Task: estimate the DD-PBE0 on HSE06 geometries result for the manganese-beryllium pair (MnGa–BeGa) in GaN (charge +1, spin 1, about Cs symmetry, nucleus: Mn with 4 N at 1.72 to 1.84 Å, part of the defect and with the most spin) (remark: not checked against measurements).
Answer: quadrupole coupling eQVzz/h of ⁵⁵Mn -16.2 MHz